Computed values

DFT-r2SCAN run on Li2Ca2Ta3O10 (I4/mmm) finished: calculated E_gap = 0.00 eV